Q: What does rev-vdW-DF2 give for the elementary step cyclo[CH₂CH₂CH₂CHCHCH]* → 1,3-CHD* + H* over Ru(10-11) (chd: 1,3-cyclohexadiene) (remark: this method missed its lab check)?
A: The forward barrier E_a,fwd, referenced to the adsorbed reactant is 0.04 eV.

Task: estimate the RPBE//rev-vdW-DF2 result for the decomposition of surface-bound CH₂CH to surface-bound CH₂C and hydrogen adatom on Cu(111).
Answer: forward barrier E_a,fwd, referenced to the adsorbed reactant 1.01 eV

Task: estimate the optB88-vdW//rev-vdW-DF2 result for the reaction Ir(C2H4)(Cp)* → Ir(C2H4)* + (Cp)* on Si-terminated IrSi(011) (axes b < a < c) (remark: the same calculation in rev-vdW-DF2 missed its lab check).
Answer: forward barrier E_a,fwd, referenced to the adsorbed reactant 0.24 eV

Q: What does rev-vdW-DF2 give for CH₃CH(CH₃)NH(a) → CH₃CH(CH₃)N(a) + H(a) on NiSi(111)-Ni/Si (remark: this method missed its lab check)?
A: The forward barrier E_a,fwd, referenced to the adsorbed reactant is 0.72 eV.

Task: estimate the rev-vdW-DF2 result for the elementary step chain-C6* → 2 CCC* over Mo(321) (chain-C6: a chain of bare carbon atoms) (remark: this method missed its lab check).
Answer: forward barrier E_a,fwd, referenced to the adsorbed reactant 0.90 eV

Q: What does optB88-vdW//rev-vdW-DF2 give for the loss of Cl from the adsorbed amidinate complex Al(Me-amd)Cl to form Al(Me-amd)* + Cl* on NiAl(110) with a mixed Al–Ni top layer (Me-amd: N,N'-dimethylacetamidinate) (remark: the same calculation in rev-vdW-DF2 missed its lab check; the top lies below the separated reactants or products)?
A: The forward barrier E_a,fwd, referenced to the adsorbed reactant is 0.48 eV.

Q: What does r²SCAN+rVV10//rev-vdW-DF2 give for the reaction Si3H8* → SiH3SiHSiH3* + H* on Si-terminated tetragonal MoSi2(112) precovered with 16.9 Si per nm² (1.24 nm² cell) (remark: the same calculation in rev-vdW-DF2 missed its lab check on clean surfaces' barriers; the surface itself rearranges; the layer rearranges into a lower form than its reference; the layer has a lower arrangement that the search missed; counts from the reactant's rearranged layer)?
A: The forward barrier E_a,fwd, referenced to the adsorbed reactant is 0.44 eV and the E_TS − E(separately adsorbed products) is 2.04 eV.

Task: estimate the RPBE//rev-vdW-DF2 result for *AlH₃ → *AlH₂ + *H on theta-CuAl₂(001) (Al-terminated) (remark: the saddle is mainly another motion than the bond's breaking).
Answer: forward barrier E_a,fwd, referenced to the adsorbed reactant 0.45 eV and transition-state energy relative to the gas-phase reactant -1.13 eV

Task: estimate the r²SCAN+rVV10//rev-vdW-DF2 result for the reaction CH3NC(CH3)NC* → CH3CNCH3* + CN* on Al/Rh-terminated RhAl(110) (remark: the same calculation in rev-vdW-DF2 missed its lab check).
Answer: forward barrier E_a,fwd, referenced to the adsorbed reactant 0.64 eV

Q: What does rev-vdW-DF2 give for the reaction CH3NCHC(CH2)O* → CH3NCC(CH2)O* + H* on Ni-terminated δ-Ni2Si(100) (axes b < a < c) (remark: this method missed its lab check)?
A: The forward barrier E_a,fwd, referenced to the adsorbed reactant is 0.94 eV.

Q: What does r²SCAN+rVV10//rev-vdW-DF2 give for the reaction SiCl4* → SiCl3* + Cl* on Si-terminated Mo3Si(110) (remark: the same calculation in rev-vdW-DF2 missed its lab check; DFT didn't follow the whole path)?
A: The forward barrier E_a,fwd, referenced to the adsorbed reactant is 0.35 eV and the transition-state energy relative to the gas-phase reactant is -0.12 eV.

Q: What does r²SCAN+rVV10//rev-vdW-DF2 give for the reaction NH2* → NH* + H* on Al/Ir-terminated IrAl(110) (remark: the same calculation in rev-vdW-DF2 missed its lab check)?
A: The forward barrier E_a,fwd, referenced to the adsorbed reactant is 1.04 eV.

Q: What does r²SCAN+rVV10//rev-vdW-DF2 give for C₂H₂* → 2 CH* on B-precovered Rh(111) (23.8 B/nm²) (surface cell area 1.01 nm²) (remark: the same calculation in rev-vdW-DF2 missed its lab check on clean surfaces' barriers; the surface itself rearranges; the layer rearranges into a lower form than its reference; the layer has a lower arrangement that the search missed; counts from the reactant's rearranged layer; the top may be too high, as its layer is in a higher form than the reactant's; the slab's lower magnetic state isn't used)?
A: The forward barrier E_a,fwd, referenced to the adsorbed reactant is 1.15 eV and the E_TS − E(separately adsorbed products) is 1.61 eV.

Task: estimate the optB88-vdW//rev-vdW-DF2 result for the dissociation of adsorbed BCl into adsorbed B and Cl on Ir(111) (remark: the same calculation in rev-vdW-DF2 missed its lab check).
Answer: forward barrier E_a,fwd, referenced to the adsorbed reactant 1.30 eV

Q: What does r²SCAN+rVV10//rev-vdW-DF2 give for the reaction Mo(NH)Br3* → MoNBr3* + H* on Mo/N-terminated β-Mo2N(001) (remark: the same calculation in rev-vdW-DF2 missed its lab check; the program warned about an electronic state)?
A: The forward barrier E_a,fwd, referenced to the adsorbed reactant is 1.02 eV.

Q: What does RPBE//rev-vdW-DF2 give for AlClI(a) → AlI(a) + Cl(a) on Al₃Sc(111)-Al/Sc?
A: The forward barrier E_a,fwd, referenced to the adsorbed reactant is 0.17 eV.